First-principles data

r2SCAN+rVV10 run on bilayer of H-WSTe (S-W-Te from the bottom) sliding from AbA BaB to AbA CbC stacking, site letters run upward through the stack, cations lowercase and anions uppercase (remark: not checked against measurements) finished: magnitude of the electrostatic potential step across a lone H-WSTe layer on this lattice = 1.459 V